monoclinic HfO2 [P21/c], As on Hf's site, charge 0, spin 1/2, about C1 symmetry, nucleus: O with 3 Hf at 2.13 to 2.23 Å and 1 As at 2.28 Å, 2.28 Å from the atom with the most spin
functional: PBEsol on HSE06 geometries
remark: this charge is never the stable one
isotropic ¹⁷O hyperfine coupling a: -29.4 MHz
axial ¹⁷O hyperfine coupling b (A∥ = a + 2b): -18.2 MHz
quadrupole coupling eQVzz/h of ¹⁷O: -2.27 MHz
net spin on the atom (in its Voronoi cell): 0.122 electrons

monoclinic Ga$_{2}$O$_{3}$, vacancy-N pair (VO–NO), charge +2, spin 1/2, on the O site with 4 Ga at a mean 2.01 Å and the O site with 3 Ga at a mean 1.87 Å, about C1 symmetry, nucleus: O with 3 Ga at 1.82 to 1.99 Å, 2.57 Å from the atom with the most spin
functional: r2SCAN on HSE06 geometries
remark: in a test radical the isotropic part was over 25% off the all-electron value
isotropic ¹⁷O hyperfine coupling a: -41.7 MHz
axial ¹⁷O hyperfine coupling b (A∥ = a + 2b): -11.6 MHz